Simulation summary

At the r2SCAN level, huntite-type YGa$_3$(BO$_3$)$_4$ (at T = 300 K) shows a phonon frequency at which cumulative κ$_{lat}$ reaches 50% of the total of 93 cm^-1 and a phonon frequency at which cumulative κ$_{lat}$ reaches 90% of the total of 237 cm^-1.